DFT results

We ran WC on HfCo2Sn in Pm-3m (remark: doubtful) and found that its electronic density of states near the Fermi level (within about 0.4 eV) is 0.736 states/eV per atom.